Computed values

MoAu2 (Cmcm) | EAM (force field) | shear modulus (Hill average) 29.13 GPa | Young's modulus (Hill average) 82.15 GPa | Poisson's ratio (Hill average) 0.410 | longitudinal speed of sound in a polycrystal 3.498 km/s | transverse speed of sound in a polycrystal 1.365 km/s | elastic Debye temperature 178.0 K
SiAl2C (R-3m) | MACE-MPA-0 (machine-learned potential) | shear modulus (Hill average) 35.05 GPa | Young's modulus (Hill average) 95.42 GPa | elastic constant C11 204.7 GPa | elastic constant C12 66.82 GPa | elastic constant C13 45.16 GPa | elastic constant C33 317.8 GPa